Simulation summary

HfPo (space group P63/mmc) | DFT-r2SCAN | θD^el: 239.5 K
Cs2Cu2Cd2Se3S (space group Cm, monoclinic), uniaxially strained by +1.5% along [100] | DFT-PBEsol (remark: doubtful) | directional harmonic mean hole mass ⟨1/mh*⟩⁻¹: 1.167 m_0